Calculated properties

La2AlMoO6 (No. 14) was studied in r2SCAN meta-GGA, where its ρ_calc equals 6.80 g/cm³, its decomposition energy (negative if stable) equals 71 meV atom⁻¹ and its cohesive energy equals 6.59 eV per atom. BaMnSi (No. 129) was studied in r2SCAN meta-GGA, where its ρ_calc equals 4.65 g/cm³, its decomposition energy (negative if stable) equals -30 meV atom⁻¹, its cohesive energy equals 3.73 eV per atom and its total density of states (TDOS) at E_F equals 0.13 per eV per atom. Within r2SCAN meta-GGA, Lu6FeGe2 (No. 189) is found to have a ρ_calc of 9.98 g/cm³, a decomposition energy (negative if stable) of 45 meV atom⁻¹ and a cohesive energy of 4.75 eV per atom. CoPtO3 (Fdd2) was studied in r2SCAN+U, where its ρ_calc equals 8.48 g/cm³ and its decomposition energy (negative if stable) equals 153 meV atom⁻¹. CsFeTiO4 (No. 82) was studied in r2SCAN+U, where its ρ_calc equals 3.42 g/cm³ and its decomposition energy (negative if stable) equals 24 meV atom⁻¹. In experiments on CaZrO3 (Pnma), the density is 4.621 g/cm³ (perovskite type, X-ray cell volume). Within DFT (PBE), orthorhombic calcium zirconate (No. 62) is found to have a ρ_calc of 4.53 g/cm³, a decomposition energy (negative if stable) of -21 meV atom⁻¹ and a cohesive energy of 6.79 eV per atom. Within r2SCAN meta-GGA, BaSc2OF6 (No. 38) is found to have a ρ_calc of 4.25 g/cm³ and a cohesive energy of 5.99 eV per atom. Within r2SCAN meta-GGA, LaThTaO6 (No. 9) is found to have a ρ_calc of 8.44 g/cm³, a decomposition energy (negative if stable) of 29 meV atom⁻¹ and a cohesive energy of 7.59 eV per atom.